crystal & symmetry & system & method & result \\
\hline
CuCdAlTe$_{3}$ & Cc & temperature: 300 & HSE06 & BTE-predicted c-direction phonon thermal conductivity κ$_{ph}$ at 300 K in HSE06 4.33 W/mK \\
IrV$_{3}$O$_{9}$ & C2/c & - & HSE06 & theoretical band gap 1.7 eV \\
calcite-type VBO$_{3}$ & R-3c & - & Boltzmann equation in r2SCAN+U & wave-like tunneling fraction of the lattice thermal conductivity at 300 K from the Boltzmann transport equation with r2SCAN+U 1.00 %; r2SCAN+U average phonon linewidth-to-frequency ratio at 300 K 0.6 % \\
NiSbAs & P2$_{1}$3 & - & r2SCAN+rVV10, harmonic & one-dimensional root-mean-square displacement of antimony at 298 K from dispersion-corrected r2SCAN 0.0732 angstrom \\
Ba$_{2}$Au$_{3}$ & Cmcm & - & r2SCAN, with independent particles & 193 nm k value of the film 1.44; film refractive index at 193 nm 1.05 \\
NbMoC & Fdd2 & - & r2SCAN & shear modulus 142 GPa; modulus of elasticity 364 GPa \\
MnIn$_{6}$Bi$_{2}$ & Amm2 & gap: HSE06, wavelength: 193, period: 100, width: 30, height: 150 & r2SCAN, with independent particles & film refractive index at 193 nm 0.43; 193 nm k value of the film 1.93 \\
ordered Hf$_{0.25}$Zr$_{0.75}$C & Pm-3m & - & r2SCAN & r2SCAN resistivity of a square wire of width 8 nm at 300 K 45.1 micro-ohm cm \\